Simulation summary

At the DFT-r2SCAN level, an In atom (with a share of the trapped electrons; neighbours O at 2.15, 2.21, 2.22, 2.28 and 2.59 Å; nearest metal In at 2.96 Å; 1.9 Å from the defect) at an O vacancy (charge 0; the missing O was bonded to 2 In and 1 Zn; nearest metals In at 1.8 Å, In at 1.9 Å, Zn at 2.0 Å, Ga at 3.0 Å and Zn at 3.4 Å) in amorphous InGaZnO<sub>4</sub> cooled from the melt at 3 K/ps (remark: such values missed their lab check, which had only other elements; a learned potential made the glass) shows a ¹¹⁵In quadrupole coupling C_Q (eQV_zz/h) of 274 MHz and an asymmetry parameter of the nuclear quadrupole interaction of 0.02.